Computed values

## TlSbF4 (P21/c)
r2SCAN results
hole mass (at 7° from c): 2.1 m_e
hole mass (along b): 2.4 m_e
hole mass (at 7° from the normal to the bc plane): 6.8 m_e

## Rb3PmF6 (P21/c)
r2SCAN results
hole mass (along b): 15 m_e
hole mass (at 7° from a): 19 m_e
hole mass (at 7° from the normal to the ab plane): 27 m_e